Computed values

Within HSE06, Y 3d5/2 in pyrochlore yttrium pyrogermanate (Fd-3m, No. 227) is found to have a binding energy below the valence band edge of 153.25 eV.
Sr 3d5/2 in V2Nb2SrO11 (Cm, No. 8) was studied in HSE06, where its binding energy below the valence band edge equals 129.62 eV.
Within r2SCAN, C 1s in Si2CN4 (Aea2, No. 41) (reference: graphite, in space group 194) is found to have a binding energy below the valence band edge of 285.81 eV, a core-level shift (CLS) of 1.41 eV, an initial-state term of the binding energy shift ΔE_B of -0.07 eV and a final-state contribution to the core-level shift of 1.48 eV.
O 1s in ordered PbZr0.25Ti0.75O3 (I4mm, No. 107) (reference: IrO2, in space group 136) was studied in r2SCAN, where its binding energy below the valence band edge equals 528.22 eV, its core-level shift (CLS) equals -1.78 eV, its initial-state term of the binding energy shift ΔE_B equals -2.74 eV and its final-state contribution to the core-level shift equals 0.95 eV.